Calculated properties

C49 titanium disilicide, +1% isotropic strain within the (100) plane
functional: AM05
near-Fermi-level density of states (DOS, window half-width ≈ 0.2 eV): 0.264 states/eV per atom
strain-induced change in total energy: 2.275 meV per atom
mean in-plane stress (negative in compression): 2.637 GPa

CGaW$_2$ (space group R3m, No. 160), (0001) in-plane biaxial strain of +2.4%, no out-of-plane cell relaxation
functional: vdW-DF-cx
near-Fermi-level density of states (DOS, window half-width ≈ 0.2 eV): 0.624 states/eV per atom
Fermi velocity averaged over the Fermi surface: 4.799 10⁵ m/s

Mg2CdNi3Zn2 (space group Immm)
functional: r²SCAN
near-Fermi-level density of states (DOS, window half-width ≈ 0.2 eV): 0.312 states/eV per atom

NbC (space group Pm-3m)
functional: HSE
near-Fermi-level density of states (DOS, window half-width ≈ 0.2 eV): 0.792 states/eV per atom

CuFSbSr (space group P4/nmm, No. 129)
functional: r²SCAN
near-Fermi-level density of states (DOS, window half-width ≈ 0.2 eV): 0.237 states/eV per atom

Au$_2$Ca$_2$PSb (space group P3m1, No. 156)
functional: DFT-LDA
near-Fermi-level density of states (DOS, window half-width ≈ 0.2 eV): 0.219 states/eV per atom

V$_3$W$_5$ (space group Im$\bar{3}$m, No. 229)
functional: r²SCAN
near-Fermi-level density of states (DOS, window half-width ≈ 0.2 eV): 0.554 states/eV per atom

ScSi$_2$Y (space group Amm2, No. 38)
functional: r2SCAN+SOC
near-Fermi-level density of states (DOS, window half-width ≈ 0.2 eV): 0.501 states/eV per atom
Fermi velocity averaged over the Fermi surface: 4.459 10⁵ m/s

Fe$_5$Hf (space group F$\bar{4}$3m, No. 216), at 2.5 GPa
functional: HSE
near-Fermi-level density of states (DOS, window half-width ≈ 0.2 eV): 0.181 states/eV per atom
spin polarization near E$_F$: 41.47 %
largest local spin magnetic moment μ$_{spin}$: 3.160 μ_B

AuY (space group Cmcm, No. 63)
functional: GGA-PBEsol
near-Fermi-level density of states (DOS, window half-width ≈ 0.2 eV): 0.681 states/eV per atom
Fermi velocity averaged over the Fermi surface: 3.854 10⁵ m/s
ħω_p (directional average): 3.788 eV
direction-averaged ρλ: 15.79 10⁻¹⁶ Ω m²

Hf$_3$NbNi$_2$ (space group Fmm2, No. 42)
functional: r2SCAN+rVV10
near-Fermi-level density of states (DOS, window half-width ≈ 0.2 eV): 0.871 states/eV per atom

S$_4$TaW$_2$ (space group C2/m, No. 12)
functional: r2SCAN+D3(BJ)
near-Fermi-level density of states (DOS, window half-width ≈ 0.2 eV): 0.348 states/eV per atom